orthorhombic Co2C (dicobalt carbide) in Pnnm, (001) surface, film thickness 7.1 Å by DFT-PBEsol -> total magnetic moment per atom 0.33 μB/atom
monoclinic Ta5Mo in C2/m, (100) surface, film thickness 14.7 Å by DFT-r2SCAN -> nearest-neighbor distance averaged over all atoms 2.749 Å, distance between the top and bottom atomic planes of the slab 12.74 Å, minimum nearest-neighbour distance 2.669 Å